Calculations on the first intermediate in the aqueous cleavage of the Si-Si bond of SiH3-SiH3 (a cluster model of silicon) by F⁻ (1 further explicit water, etchant at 1 mol/L, associative path; at this point: adduct) with ωB97M-V/SMD//B3LYP-D4 yield a WBI(Si–Si_leaving) of 0.98, an IAO atomic charge at the Si centre of 0.52 e, an IAO partial charge of the leaving silicon atom of 0.35 e and a Wiberg index of the Si–F bond just formed of 0.21.